DFT results

| Compound | Symmetry | Case | Theory | Remark | Result |
|---|---|---|---|---|---|
| SnHg3S4 | Amm2 | - | DFT (PBEsol) | - | crystal density 6.497 g/cm³; mean NN distance 2.577 Å; lattice parameter a 4.203 Å; unit-cell edge length b 8.792 Å; lattice constant c 11.74 Å |
| C4H10N4S2 | P-1 | at 4 GPa | HSE06+D3 | - | crystal density 1.770 g/cm³; mean NN distance 1.134 Å; d_avg (S site to first-shell neighbours) 1.682 Å |
| Mn2Ni2Al7 | C2/m | - | r2SCAN meta-GGA | doubtful: the cells may be in different spin or electronic states, so their differences needn't come from the stated change | crystal density 4.732 g/cm³; mean NN distance 2.360 Å; lattice parameter a 5.959 Å; unit-cell edge length b 7.852 Å; lattice constant c 6.381 Å; conventional unit cell angle β 101.9 degrees |
| C12Cl8AuN5O3 | C2 | - | rVV10 | - | crystal density 2.396 g/cm³; mean NN distance 1.452 Å; lattice parameter a 27.53 Å; unit-cell edge length b 10.19 Å; lattice constant c 3.702 Å; conventional unit cell angle β 97.63 degrees |